Simulation summary

r²SCAN predicts that an In atom (bonded to 6 O; 3.20 Å from the defect) at an O vacancy holding one H (charge +1; as H on metal; the missing O was bonded to 1 In and 2 Zn; nearest metals Zn at 1.8 Å, In at 2.2 Å, Zn at 2.3 Å, In at 2.8 Å and Ga at 3.1 Å) in amorphous InGaZnO4 generated with a cooling rate of 270 K/ps (remark: such values missed their lab check, which had only other elements; a learned potential made the glass; includes a lasting rearrangement of the glass) has a quadrupole coupling C_Q of ¹¹⁵In of -111 MHz and a field-gradient asymmetry η of 0.79.

r²SCAN gives an In atom (bonded to 5 O and 1 H; to 5 O without the defect; 2.04 Å from the defect) at interstitial H (charge -1; as H on metal; nearest metals Ga at 1.8 Å, Zn at 1.9 Å, In at 2.0 Å, Ga at 3.3 Å and Zn at 3.7 Å) in amorphous In-Ga-Zn-O (In:Ga:Zn = 2:2:1) (remark: such values missed their lab check, which had only other elements; a learned potential made the glass; usually not the lowest form at this charge; the sign means little, as η is near 1) a quadrupole coupling C_Q of ¹¹⁵In of 203 MHz and a field-gradient asymmetry η of 0.94.

r²SCAN gives an In atom (bonded to 5 O; to 6 O without the defect; 3.76 Å from the defect) at an O vacancy (charge +2; the missing O was bonded to 1 Ga and 2 Zn; nearest metals Zn at 2.4 Å, Ga at 2.5 Å, Zn at 2.7 Å, Zn at 3.0 Å and Zn at 3.4 Å) in amorphous In-Ga-Zn-O (In:Ga:Zn = 5:1:3) (remark: such values missed their lab check, which had only other elements; a learned potential made the glass; includes a lasting rearrangement of the glass) a quadrupole coupling C_Q of ¹¹⁵In of 317 MHz and a field-gradient asymmetry η of 0.38.

LAK on r²SCAN geometries predicts that an In atom (bonded to 6 O; 3.46 Å from the defect) at interstitial H (charge +1; as a hydroxyl; nearest metals Zn at 2.3 Å, Zn at 2.5 Å, In at 2.7 Å, Zn at 2.7 Å and In at 2.9 Å) in a-In-Zn-O (cation ratio In:Zn = 1:1) (remark: such values missed their lab check, which had only other elements; a learned potential made the glass; includes a lasting rearrangement of the glass) has a quadrupole coupling C_Q of ¹¹⁵In of 273 MHz.

HSE06 on r²SCAN geometries gives an In atom (bonded to 5 O; 3.84 Å from the defect) at an O vacancy (charge 0; the missing O was bonded to 2 In and 3 Zn; nearest metals Zn at 2.0 Å, In at 2.0 Å, Zn at 2.1 Å, In at 2.2 Å and Zn at 2.5 Å) in a-In-Zn-O (cation ratio In:Zn = 1:2) (remark: such values missed their lab check, which had only other elements; a learned potential made the glass; it may ionize in a larger cell) a quadrupole coupling C_Q of ¹¹⁵In of -152 MHz.

r²SCAN predicts that an In atom (with a share of the trapped electrons; neighbours O at 2.07, 2.11 and 2.13 Å; nearest metal In at 3.17 Å; 3.86 Å from the defect) at an O vacancy holding one H (charge -1; as H on metal; the missing O was bonded to 3 In; nearest metals In at 2.1 Å, In at 2.1 Å, In at 3.1 Å, In at 3.6 Å and Ga at 3.7 Å) in amorphous In-Ga-Zn-O (In:Ga:Zn = 10:1:1) (remark: such values missed their lab check, which had only other elements; a learned potential made the glass; it may ionize in a larger cell; metals trap two of the electrons, and in HSE06 such forms are almost never as stable as charge +1; includes a lasting rearrangement of the glass) has a quadrupole coupling C_Q of ¹¹⁵In of 192 MHz and a field-gradient asymmetry η of 0.48.

LAK on r²SCAN geometries predicts that an In atom (bonded to 6 O at 2.09 to 2.31 Å) in amorphous In-Ga-Zn oxide (In:Ga:Zn = 3:1:1) (defect-free, quenched sample 4) (remark: such values missed their lab check, which had only other elements; a learned potential made the glass; the sign means little, as η is near 1) has a quadrupole coupling C_Q of ¹¹⁵In of 187 MHz.

r²SCAN gives an In atom (bonded to 5 O; 3.97 Å from the defect) at interstitial H (charge -1; as a hydroxyl; nearest metals In at 2.6 Å, In at 2.7 Å, In at 2.7 Å, In at 2.8 Å and In at 2.9 Å) in amorphous In2O3 (remark: such values missed their lab check, which had only other elements; a learned potential made the glass; it may ionize in a larger cell; metals trap two of the electrons, and in HSE06 such forms are almost never as stable as charge +1) a quadrupole coupling C_Q of ¹¹⁵In of -237 MHz and a field-gradient asymmetry η of 0.60.